Computed values

Task: estimate the BLYP result for Sn2GeSeTe2 in P-3m1.
Answer: formation energy -0.23 eV per atom

Task: estimate the PBE+D3 result for tetragonal Cd$_{2}$MgTe$_{3}$ in I-4m2.
Answer: formation energy -0.55 eV per atom

Q: What does GGA-PBE give for orthorhombic CaIn$_{4}$Ni in Cmcm?
A: The formation energy is -0.30 eV per atom.

Q: What does WC give for anatase-type O$_{2}$Sn in I4$_{1}$/amd (remark: doubtful: it includes the strain energy of another functional's geometry)?
A: The formation energy is -1.67 eV per atom.
Measurements on O2Sn (tetragonal, P42/mnm) find a formation enthalpy of -580.7 kJ/mol (298 K).